Computed values

r²SCAN predicts that Br_i in orthorhombic NTi2Zn (Cmcm, no. 63) has a change of the cell's net moment with one Br atom added of 0.00 μB. r²SCAN predicts that Br_i in rhombohedral Al4C5Hf2 (R-3m, no. 166) has a change of the cell's net moment with one Br atom added of 0.00 μB. r²SCAN predicts that Br_i in tetragonal HfNTa2 (P4/nmm, no. 129) has a change of the cell's net moment with one Br atom added of 0.00 μB. r²SCAN gives interstitial Br in alpha-NbO2 (I41/a) a change of the cell's net moment with one Br atom added of 1 μB.